DFT results

## Zr<sub>8</sub>Ni<sub>15</sub>PdSb<sub>8</sub> [P3m1, #156]
r2SCAN+rVV10 results
DOS within ~0.4 eV of E<sub>F</sub>: 0.586 states/eV per atom

## PbSi<sub>5</sub>Ge<sub>6</sub> [P3m1, #156]
r2SCAN+rVV10 results
DOS within ~0.4 eV of E<sub>F</sub>: 0.153 states/eV per atom

## Hf<sub>2</sub>MoPd [Fm-3m, #225]
v2-sregTM results
DOS within ~0.4 eV of E<sub>F</sub>: 0.502 states/eV per atom

## TiMo<sub>3</sub>Se<sub>8</sub> [P-6m2, #187], neutral interstitial H, 36-atom simulation cell
HSE06+D3(BJ) results
DOS within ~0.4 eV of E<sub>F</sub>: 0.166 states/eV per atom